Compound	System	Functional	Remark	Initial-state O 1s binding energy relative to the average for oxygen in the defect-free film [eV]	ΔEB(O 1s, initial state) with respect to the same site in the defect-free cell [eV]
a-InGaZnO4 (cooling rate 3 K/ps)	O atom (bonded to 1 Ga and 2 Zn; to 1 In, 1 Ga and 2 Zn without the defect; 2.63 Å from the defect) at an O vacancy (charge 0; the missing O was bonded to 1 Ga and 2 Zn; nearest metals Zn at 1.5 Å, Ga at 1.7 Å, Zn at 1.9 Å, Zn at 3.2 Å and Zn at 3.5 Å)	r2SCAN meta-GGA	not checked against measurements; a learned potential made the glass; with the core hole its sign may differ	0.42	-0.20